Compound & Space group & Case & Theory & Calculated bandgap energy [eV] \\
\hline
SrAlGaS4 & I222 & - & MS1 & 3.93 \\
YTi6Sn4 (10-11) surface & R-3m & 4.8 Å slab & r2SCAN & 0.00 \\